## rhombohedral LaAlO3 (space group R-3c), interstitial Ru (Ru_{i})
DD-RSH-CAM results
distance from the Ru atom to its nearest neighbour, O (charge +6): 1.75 Å
distance from the Ru atom to its nearest neighbour, O (charge +5): 1.81 Å
distance from the Ru atom to its nearest neighbour, O (charge +4): 1.87 Å
distance from the Ru atom to its nearest neighbour, O (charge +3): 1.89 Å
distance from the Ru atom to its nearest neighbour, O (charge +2): 1.91 Å
distance from the Ru atom to its nearest neighbour, O (charge +1): 2.01 Å

## rhombohedral BaTiO3, Ru-for-Ba substitution (Ru_{Ba})
DFT-r2SCAN results
distance from the Ru atom to its nearest neighbour, O (charge +4): 1.61 Å
displacement of the Ru atom from the lattice site (charge +4): 1.07 Å
distance from the Ru atom to its nearest neighbour, O (charge +2): 1.91 Å
displacement of the Ru atom from the lattice site (charge +2): 1.01 Å
distance from the Ru atom to its nearest neighbour, O (charge +1): 1.90 Å
displacement of the Ru atom from the lattice site (charge +1): 1.01 Å

## rutile GeO2 (space group P42/mnm), Ru on Ge's site
DFT-HSE06 results
distance from the Ru atom to its nearest neighbour, O (charge +1): 1.91 Å
displacement of the Ru atom from the lattice site (charge +1): 0.00 Å
distance from the Ru atom to its nearest neighbour, O (charge 0): 1.94 Å
displacement of the Ru atom from the lattice site (charge 0): 0.00 Å
distance from the Ru atom to its nearest neighbour, O (charge -1): 1.98 Å
displacement of the Ru atom from the lattice site (charge -1): 0.00 Å